Computed values

According to r²SCAN+rVV10, tetrakis(dimethylamido)hafnium adsorbed on a full inhibitor layer of phenylphosphonic acid (bound by PhPO3H2 + OH* → PC6H5O3* + H* + H2O; 3.3 per nm²), less one molecule per cell, on amorphous HfO2 surface bearing 6.7 OH groups per nm² (1.19 nm² surface unit cell) (remark: not checked against measurements; one patch of a glass that a learned potential made) has a molecular adsorption energy (negative if bound) of -1.03 eV.